Calculated properties

BaTiCuAs2 (I-4m2, #119) was studied in r2SCAN, where its absorptive part of the interband relative permittivity at 0.5 eV equals 6.8, its absorptive part of the interband relative permittivity at 0.75 eV equals 5.7, its absorptive part of the interband relative permittivity at 1 eV equals 5.9, its absorptive part of the interband relative permittivity at 1.25 eV equals 4.6, its absorptive part of the interband relative permittivity at 1.5 eV equals 6.7 and its absorptive part of the interband relative permittivity at 2 eV equals 6.6. TaPd3Zn2 (P4/mmm, #123) was studied in r2SCAN, where its DOS at E_F with SOC equals 0.38 per eV per atom.